DFT results

formula	system	method	remark	relative energy with respect to the ferroelectric Pca2_1 phase [meV per formula unit]
orthorhombic antipolar Hf0.75Zr0.25O2 (space group No. 61, Pbca) containing germanium on 3.12% of its cation sites	stress-free, one quasi-random Hf23Zr8GeO64 cell	r2SCAN+rVV10	not checked against measurements	-6.3
antipolar orthorhombic (Pbca) HfO2 with Sc on 9.38% of the cation sites and P on 9.38% of the cation sites	stress-free, one quasi-random Hf26Sc3P3O64 cell	r²SCAN	not checked against measurements	15.1
monoclinic (P21/c) ZrO2 with Y on 9.38% of the cation sites and V on 9.38% of the cation sites	stress-free, one quasi-random Zr26Y3V3O64 cell	r2SCAN+rVV10	not checked against measurements; the polar phase is strongly distorted	-4.5
antipolar orthorhombic (Pbca) ZrO2 with Ge on 3.12% of the cation sites and Sn on 3.12% of the cation sites	stress-free, one quasi-random Zr30GeSnO64 cell	HSE06 on r2SCAN+rVV10 geometries	not checked against measurements	13.6
antipolar HfO2 (orthorhombic, Pbca, No. 61) with cation-site occupancies of 12.5% Al and 6.25% Si and a compensating O-site vacancy fraction of 3.12%	stress-free, one quasi-random Hf26Al4Si2O62 cell	r2SCAN+rVV10	not checked against measurements	-21.7
Zn-W co-doped m-ZrO2 (P21/c), 3.12 cat% Zn and 3.12 cat% W	stress-free, one quasi-random Zr30ZnWO64 cell	PBEsol	not checked against measurements	-48.9
antipolar Hf0.5Zr0.5O2 (orthorhombic, Pbca, No. 61) with cation-site occupancies of 6.25% La and 6.25% Gd and a compensating O-site vacancy fraction of 3.12%	stress-free, one quasi-random Hf14Zr14La2Gd2O62 cell	LDA	not checked against measurements	0.9
Ca-Nb co-doped m-HfO2 (P21/c), 6.25 cat% Ca and 12.5 cat% Nb	stress-free, one quasi-random Hf26Nb4Ca2O64 cell	r2SCAN+rVV10	not checked against measurements	-59.8
Tm-substituted Pbca ZrO2 (antipolar orthorhombic), Tm/(all cations) = 12.5%, compensating O vacancy site fraction = 3.12%	stress-free, one quasi-random Zr28Tm4O62 cell	LDA	not checked against measurements	-9.2
P21/c monoclinic phase of Hf0.25Zr0.75O2 with Ca dopants at 3.12% of cation sites and charge-neutralizing O vacancies at 1.56% of sites	stress-free, one quasi-random Zr24Hf7CaO63 cell	r2SCAN+rVV10	not checked against measurements	-30.5
selenium-substituted monoclinic ZrO2, space group P21/c, with Se on 1.56% of anion sites	stress-free, Zr32O63Se cell	r²SCAN	not checked against measurements	-54.8
tetragonal (P42/nmc) HfO2 co-doped with 6.25 at.% Mg and 6.25 at.% Mo (cation basis)	stress-free, one quasi-random Hf28Mg2Mo2O64 cell	LDA	the same calculation in r2SCAN+rVV10 missed its lab check; the tetragonal cell is distorted, and is tetragonal only on average	26.7
Sc-V co-doped m-ZrO2 (P21/c), 6.25 cat% Sc and 6.25 cat% V	stress-free, one quasi-random Zr28Sc2V2O64 cell	r2SCAN+rVV10	not checked against measurements	-27.9
tetragonal (P42/nmc) HfO2 co-doped with 6.25 at.% Sr and 12.5 at.% Ta (cation basis)	stress-free, one quasi-random Hf26Ta4Sr2O64 cell	r²SCAN	the same calculation in r2SCAN+rVV10 missed its lab check; the tetragonal cell is distorted, and is tetragonal only on average	16.9
monoclinic (P21/c) Hf0.5Zr0.5O2 where Y occupies 3.12% of the cation sites and H occupies 1.56% of the anion sites	stress-free, one quasi-random Zr16Hf15YO63H cell	r2SCAN+rVV10	not checked against measurements	-35.2
P21/c monoclinic phase of Hf0.25Zr0.75O2 with Ga dopants at 12.5% of cation sites and charge-neutralizing O vacancies at 3.12% of sites	stress-free, one quasi-random Zr21Hf7Ga4O62 cell	r²SCAN	not checked against measurements; the polar phase is strongly distorted	-45.1
non-polar orthorhombic (Pbcn) HfO2 with La on 3.12% of the cation sites and H on 1.56% of the anion sites	stress-free, one quasi-random Hf31LaO63H cell	r²SCAN	not checked against measurements	23.4
monoclinic (P21/c) Hf0.5Zr0.5O2 with Sc on 3.12% of the cation sites and F on 1.56% of the anion sites	stress-free, one quasi-random Zr16Hf15ScO63F cell	r2SCAN+rVV10	not checked against measurements	-37.7
Y-W co-doped m-Hf0.5Zr0.5O2 (P21/c), 12.5 cat% Y and 6.25 cat% W	stress-free, one quasi-random Hf13Zr13Y4W2O64 cell	LDA	not checked against measurements	-38.3
Ga/V-codoped HfO2 in the antipolar Pbca phase, 9.38 cation% Ga and 9.38 cation% V	stress-free, one quasi-random Hf26Ga3V3O64 cell	r2SCAN+rVV10	not checked against measurements	29.3
Ba-Ta co-doped m-HfO2 (P21/c), 6.25 cat% Ba and 12.5 cat% Ta	stress-free, one quasi-random Hf26Ta4Ba2O64 cell	r²SCAN	not checked against measurements	-70.1
Ba/Ta-codoped Hf0.5Zr0.5O2 in the antipolar Pbca phase, 3.12 cation% Ba and 6.25 cation% Ta	stress-free, one quasi-random Zr15Hf14Ta2BaO64 cell	LDA	not checked against measurements	-17.5
Y/V-codoped ZrO2 in the antipolar Pbca phase, 3.12 cation% Y and 3.12 cation% V	stress-free, one quasi-random Zr30YVO64 cell	PBEsol	not checked against measurements	-5.1
tetragonal (P42/nmc) ZrO2 co-doped with 6.25 at.% Y and 6.25 at.% V (cation basis)	stress-free, one quasi-random Zr28Y2V2O64 cell	PBEsol	the same calculation in r2SCAN+rVV10 missed its lab check	-32.7
monoclinic (P21/c) ZrO2 where La occupies 6.25% of the cation sites and Cl occupies 3.12% of the anion sites	stress-free, one quasi-random Zr30La2O62Cl2 cell	HSE06 on r2SCAN+rVV10 geometries	not checked against measurements	-53.7
P21/c monoclinic phase of ZrO2 with Ho dopants at 12.5% of cation sites and charge-neutralizing O vacancies at 3.12% of sites	stress-free, one quasi-random Zr28Ho4O62 cell	r2SCAN+rVV10	not checked against measurements; a more distorted form of the stress-free polar phase is lower	-29.1
tetragonal (P42/nmc) phase of Hf0.5Zr0.5O2 with cation-site Gd on 12.5% of cation sites and anion-site F on 6.25% of anion sites	stress-free, one quasi-random Hf14Zr14Gd4O60F4 cell	LDA	the same calculation in r2SCAN+rVV10 missed its lab check	13.3
tetragonal (P42/nmc) HfO2 co-doped with 6.25 at.% Y and 6.25 at.% V (cation basis)	stress-free, one quasi-random Hf28Y2V2O64 cell	r2SCAN+rVV10	this method missed its lab check; the tetragonal cell is distorted, and is tetragonal only on average	-10.8
Y/W-codoped HfO2 in the antipolar Pbca phase, 12.5 cation% Y and 6.25 cation% W	stress-free, one quasi-random Hf26Y4W2O64 cell	LDA	not checked against measurements	-12.0
antipolar orthorhombic (Pbca) ZrO2 with Al on 12.5% of the cation sites and compensating vacancies on 3.12% of the O sites, with the dopants clustered on neighbouring sites	stress-free, Zr28Al4O62 cell	PBEsol	not checked against measurements	-3.6
monoclinic (P21/c) HfO2 with Eu on 6.25% of the cation sites and compensating vacancies on 1.56% of the O sites	stress-free, one quasi-random Hf30Eu2O63 cell	PBEsol	not checked against measurements	-46.1
antipolar orthorhombic (Pbca) ZrO2 with Y on 3.12% of the cation sites, Gd on 3.12% of the cation sites and compensating vacancies on 1.56% of the O sites	stress-free, one quasi-random Zr30YGdO63 cell	PBEsol	not checked against measurements	-6.5